First-principles data

vdW-DF3-opt2 run on RbAuH2I4 (I222) finished: volume = 32.6 Å³ per atom
DFT (PBEsol) run on Ca3SnPb2Se6 (C2/m) finished: volume = 26.7 Å³ per atom
MACE-MPA-0+D3(BJ) (machine-learned potential) run on hafnium trisulfide (P2_1/m), -4.5% [010] uniaxial strain (remark: doubtful) finished: volume = 19.2 Å³ per atom
SOGGA run on Cd4HgSSe4 (R3m), +1.6% (0001) biaxial strain finished: volume = 27.8 Å³ per atom